## dication [Sc(C3H3O4)(H2O)5]²⁺ in water, pentagonal bipyramidal, singlet, ligand bound by 2 carboxyl O, protonated at carboxyl O; ligand, in any protonation state: malonate
ωB97M-V/SMD//B3LYP-D4 with no outer waters results
highest occupied molecular orbital (HOMO) energy: -11.372 eV
E_LUMO (possibly a diffuse state): 0.383 eV
gas-to-solution transfer energy (continuum solvent model): -882.5 kJ/mol
magnitude of the dipole moment with the center of mass as origin: 15.59 D

## bare (110)-oriented Mo, band of the rock of CH3 bonded to three Mo (the higher in wavenumber of 2 such; one mode per cell) at the reacting site after the step Pt(MeCp)Me3 → Pt(MeCp)Me2* + Me*, cell area 1.1 nm²
r2SCAN+rVV10 results
remark: such values missed their lab check in r2SCAN+rVV10; other bonds also changed, which the equation doesn't show; the product may have lower forms
harmonic vibrational wavenumber ν̃: 676 cm⁻¹
harmonic wavenumber with deuterium substituted for hydrogen: 503 cm⁻¹

## Pd2Al3 (space group P-3m1), O at a vacancy of Pd near Pd on Al's site, replacing one 1a Al atom
LAK + defect scattering theory results
remark: not checked against measurements; less reliable, as a host atom has left its site; probably only metastable against splitting into two defects
Tr(Δρ0)/(3c) (c → 0): 38.2 μΩ cm per at.%

## 4H-SiC (space group P63mc), Si on C's site next to a vacancy of C, on the quasi-cubic site of C and the quasi-cubic site of C, net spin 0 μB at charge +2 and 1 μB at charge +1
DD-r2SCAN results
remark: such values missed their lab check
Franck–Condon energy EFC in final charge state +2, from the ground-state geometry of initial charge state +1: 0.54 eV
Huang–Rhys factor in charge state +2, starting from the geometry of charge state +1: 14
accepting-mode phonon energy ħΩ for charge state +2, along the +2/+1 configuration coordinate: 35 meV
Franck–Condon energy EFC in final charge state +1, from the ground-state geometry of initial charge state +2: 0.54 eV
Huang–Rhys factor in charge state +1, starting from the geometry of charge state +2: 13
accepting-mode phonon energy ħΩ for charge state +1, along the +2/+1 configuration coordinate: 36 meV

## amorphous Al2SiO5, reaction Si-O + H2 → Si-H + H-O of one molecule with one Si-O bond, at one 1.57 Å bond picked for a low transition state, with the attacked Si bonded to 4 O, and the leaving O to 1 Si and 1 Al at an angle of 147° to the bond
rev-vdW-DF2 on r2SCAN+rVV10 geometries results
remark: the same calculation in r2SCAN+rVV10 missed its lab check on reaction energies; a learned potential made the glass; the search is unsure in glasses with a metal; the attacked bond doesn't fully break
reaction energy ΔE referenced to the isolated molecule and the bare glass, negative if favorable: 0.80 eV

## TiN (space group Fm-3m), (243) facet, bulk-terminated steps on Ti-terminated (111) terraces, most stable edge termination in PBEsol at chemical potentials midway between the elemental limits, lowest-coordinated atom Ti (CN = 3), N excess of 1 per step period versus bulk plus terraces
RPBE on rescaled PBEsol geometries results
remark: not checked against measurements
γ_surf (chemical potentials midway between the pure elements' limits): 2.71 J m-2

## 6-layer stack of BN in Ab Bc Ca Ab Bc Ab stacking, stacking written from the bottom layer up, anion sites capitalized
r2SCAN+rVV10 results
lattice constant set equal to that of the freestanding monolayer: 2.498 Å
Δφ (electrostatic potential in vacuum, above minus below): 373.9 mV
vertical 2D polarization (up is positive): 3.311 pC/m

## ScAl7N8 (space group Cm), Cd on Al's site, an ordered alloy, on the 2a site with 4 N neighbours at a mean 1.91 Å
HSE06 hybrid DFT results
remark: a further charge may be stable; not checked against measurements
highest stable charge q: 0.00 e
minimum stable charge state: -1 e

## clean (001) surface of tetragonal, β-Mo2N-structured W2N, ordered monolayer of the thiol C12H26S (R-SH → RS* + ½ H2, R = dodecyl), grafting density 3.64 molecules/nm², 2 per simulation cell
rev-vdW-DF2 results
remark: this kind of calculation missed its lab check
monolayer thickness d between the uppermost atoms of the uncoated substrate and of the molecules, neglecting H: 11.5 Å

## intermediate 2 for water attack cleaving the Si–O bond of Si(OH)2F–OSiH3, a cluster model of SiO2, in aqueous solution, 1 further explicit water, in pure water, associative path; at this point: adduct
B3LYP-D4/C-PCM results
remark: a structure keeps a stray imaginary mode
silicon–oxygen separation along the bond to the leaving group: 1.909 Å

## a-In-Ga-O (cation ratio In:Ga = 1:2), In atom (bonded to 6 O and 1 H; to 6 O without the defect; 1.97 Å from the defect) at interstitial H (charge -1; as H on metal; nearest metals In at 1.8 Å, In at 2.0 Å, Ga at 2.7 Å, Ga at 2.9 Å and Ga at 3.0 Å)
r2SCAN meta-GGA results
remark: not checked against measurements; a learned potential made the glass; usually not the lowest form at this charge; without the cell's charged background, about 0.2 eV higher per unit of positive charge; with the core hole its sign may differ
In 1s binding energy shift in the initial-state approximation, relative to the In mean in the pristine film: -0.29 eV
initial-state In 1s core-level binding energy shift relative to the same atom in the defect-free structure: 0.11 eV

## GaN(0001), with NH2 on three in four of the top Ga atoms and NH3 on the rest, recoil ejection of NH3 from the surface, kick along the outward normal to the group NH3 as a whole, which has 1 N-Ga bond to the surface and whose N lies 0.55 Å below the highest atom, 1.05 nm² cell at 0 K
r2SCAN meta-GGA results
remark: not checked against measurements
frozen-geometry removal energy E_rem of neutral NH3: 2.35 eV